DFT results

## MgAg2Zn (Fm-3m)
r2SCAN results
color coordinate L*: 79
CIELAB a* (+ red, − green): 31
CIELAB b*: 0.00
C* (CIELAB color): 31

## LaRh$_{2}$GeSb (#129)
r2SCAN results
color coordinate L*: 71
CIELAB a* (+ red, − green): 5
CIELAB b*: -2
C* (CIELAB color): 6

## Ba3Pd4Sn2 (C2/m)
r2SCAN results
color coordinate L*: 75
CIELAB a* (+ red, − green): -4
CIELAB b*: 8
C* (CIELAB color): 9

## La$_{4}$SbPSe$_{2}$ (#10)
r2SCAN+rVV10 results
color coordinate L*: 59
CIELAB a* (+ red, − green): -6
CIELAB b*: -2
C* (CIELAB color): 6

## Y$_{4}$PdGa$_{12}$ (#229)
r2SCAN results
color coordinate L*: 83
CIELAB a* (+ red, − green): 0.00
CIELAB b*: -2
C* (CIELAB color): 2

## Rh$_{3}$PtSn$_{2}$ (#26)
r2SCAN results
color coordinate L*: 79
CIELAB a* (+ red, − green): 0.00
CIELAB b*: 5
C* (CIELAB color): 5

## Ti$_{4}$RhCu (#65)
r2SCAN results
color coordinate L*: 83
CIELAB a* (+ red, − green): -4
CIELAB b*: 5
C* (CIELAB color): 7

## YPt2B2 (C2/c)
r2SCAN results
color coordinate L*: 72
CIELAB a* (+ red, − green): 1
CIELAB b*: 7
C* (CIELAB color): 7

## Zr$_{3}$GaP (#63)
r2SCAN results
color coordinate L*: 74
CIELAB a* (+ red, − green): 2
CIELAB b*: 4
C* (CIELAB color): 4

## AgMnSe2 (P-3m1)
r2SCAN results
color coordinate L*: 56
CIELAB a* (+ red, − green): -4
CIELAB b*: -10
C* (CIELAB color): 11

## ordered AgIn$_{0.5}$Ga$_{0.5}$ (#160)
r2SCAN results
color coordinate L*: 91
CIELAB a* (+ red, − green): 1
CIELAB b*: -1
C* (CIELAB color): 2

## Sn$_{3}$AsTe$_{2}$ (#139)
r2SCAN+rVV10 results
color coordinate L*: 89
CIELAB a* (+ red, − green): 2
CIELAB b*: 2
C* (CIELAB color): 3

## Hf$_{4}$CuInN$_{2}$ (#187)
r2SCAN results
color coordinate L*: 75
CIELAB a* (+ red, − green): 5
CIELAB b*: 0.00
C* (CIELAB color): 5

## Sc4AlGe7 (I-4m2)
r2SCAN results
color coordinate L*: 79
CIELAB a* (+ red, − green): -1
CIELAB b*: 3
C* (CIELAB color): 3

## EuAgAs (#194)
r2SCAN results
color coordinate L*: 72
CIELAB a* (+ red, − green): -2
CIELAB b*: -7
C* (CIELAB color): 7

## NbRhAs$_{2}$ (#62)
r2SCAN results
color coordinate L*: 75
CIELAB a* (+ red, − green): -1
CIELAB b*: 0.00
C* (CIELAB color): 1

## LiSc2Ir (Fm-3m)
r2SCAN results
color coordinate L*: 71
CIELAB a* (+ red, − green): -1
CIELAB b*: 6
C* (CIELAB color): 6

## MgHfRhIr (#216)
r2SCAN results
color coordinate L*: 75
CIELAB a* (+ red, − green): 0.00
CIELAB b*: 13
C* (CIELAB color): 13

## YIr$_{2}$GeSi (#129)
r2SCAN results
color coordinate L*: 76
CIELAB a* (+ red, − green): 3
CIELAB b*: 5
C* (CIELAB color): 6

## CaAlAs (#62)
r2SCAN results
color coordinate L*: 69
CIELAB a* (+ red, − green): 0.00
CIELAB b*: -4
C* (CIELAB color): 4

## Ti$_{4}$CuZnN$_{2}$ (#187)
r2SCAN results
color coordinate L*: 75
CIELAB a* (+ red, − green): 0.00
CIELAB b*: -3
C* (CIELAB color): 3

## Y$_{4}$Rh$_{7}$Sb$_{6}$ (#229)
r2SCAN results
color coordinate L*: 76
CIELAB a* (+ red, − green): 0.00
CIELAB b*: 7
C* (CIELAB color): 7

## Ba$_{5}$In$_{2}$Al$_{3}$Sn (#187)
r2SCAN results
color coordinate L*: 74
CIELAB a* (+ red, − green): 4
CIELAB b*: -1
C* (CIELAB color): 4

## Ti$_{8}$Sb (#139)
r2SCAN results
color coordinate L*: 76
CIELAB a* (+ red, − green): 5
CIELAB b*: 0.00
C* (CIELAB color): 5